{"compound": "tetragonal Pd2AlSn", "space_group": "P4/mmm, No. 123", "method": "DFT-r2SCAN", "formation energy [eV/atom]": -0.60}
{"compound": "tetragonal Cu3GaSe4", "space_group": "I-42m, No. 121", "method": "DFT-r2SCAN", "formation energy [eV/atom]": -0.40}
{"compound": "orthorhombic Ta14NbSn", "space_group": "Cmmm, No. 65", "method": "DFT-r2SCAN", "formation energy [eV/atom]": -0.02}
{"compound": "monoclinic Rb2AgHgCl6", "space_group": "P2_1/c, No. 14", "method": "r2SCAN+rVV10", "formation energy [eV/atom]": -1.39}
{"compound": "Y5Co2Cu", "space_group": "I4/mcm", "method": "DFT-r2SCAN", "formation energy [eV/atom]": -0.07}
{"compound": "hexagonal YScCu", "space_group": "P-62m, No. 189", "method": "DFT-r2SCAN", "formation energy [eV/atom]": -0.17}
{"compound": "CoF3", "space_group": "C2/c", "method": "r2SCAN+U", "formation energy [eV/atom]": -2.13, "experiment": "CoF3 (R-3c): formation enthalpy = -193.8 kcal/mol (298 K)"}
{"compound": "CsCuInP6O18", "space_group": "P-1", "method": "DFT-r2SCAN", "formation energy [eV/atom]": -2.21}
{"compound": "Ce2InGe2", "space_group": "P4/mbm", "method": "DFT-r2SCAN", "formation energy [eV/atom]": -0.79}
{"compound": "CdPH", "space_group": "Ama2", "method": "DFT-r2SCAN", "formation energy [eV/atom]": -0.09}
{"compound": "rhombohedral Ca2Mg(BO3)2", "space_group": "R-3m, No. 166", "method": "DFT-r2SCAN", "formation energy [eV/atom]": -3.00}
{"compound": "tetragonal Sr2Pt4AuAs3", "space_group": "P-4m2, No. 115", "method": "DFT-r2SCAN", "formation energy [eV/atom]": -0.74}
{"compound": "orthorhombic RbTiF5", "space_group": "Imma, No. 74", "method": "DFT-r2SCAN", "formation energy [eV/atom]": -3.57}
{"compound": "monoclinic LaCe3Pr2N6", "space_group": "C2/m, No. 12", "method": "DFT-r2SCAN", "formation energy [eV/atom]": -1.62}
{"compound": "Sc3CoSn", "space_group": "P63/mmc", "method": "DFT-r2SCAN", "formation energy [eV/atom]": -0.42}
{"compound": "Sc2ZrNi4Ge4", "space_group": "Immm", "method": "DFT-r2SCAN", "formation energy [eV/atom]": -0.76}
{"compound": "monoclinic LaGaBr4", "space_group": "C2/m, No. 12", "method": "r2SCAN+rVV10", "formation energy [eV/atom]": -1.60}
{"compound": "orthorhombic YFeB4", "space_group": "Pbam, No. 55", "method": "DFT-r2SCAN", "formation energy [eV/atom]": -0.59}
{"compound": "MnCoPt6", "space_group": "C2/m", "method": "DFT-r2SCAN", "formation energy [eV/atom]": -0.26}
{"compound": "monoclinic Rb6ZnFeO5", "space_group": "Cm, No. 8", "method": "r2SCAN+U", "formation energy [eV/atom]": -1.43}
{"compound": "monoclinic CsRbTl2Cl4", "space_group": "P2/m, No. 10", "method": "r2SCAN+rVV10", "formation energy [eV/atom]": -1.72}
{"compound": "TiTaMn2", "space_group": "Fm-3m", "method": "DFT-r2SCAN", "formation energy [eV/atom]": -0.13}
{"compound": "orthorhombic Sr2Au5Al5", "space_group": "Amm2, No. 38", "method": "DFT-r2SCAN", "formation energy [eV/atom]": -0.67}
{"compound": "orthorhombic In3Ga9Sn2", "space_group": "Immm, No. 71", "method": "DFT-r2SCAN", "formation energy [eV/atom]": 0.11}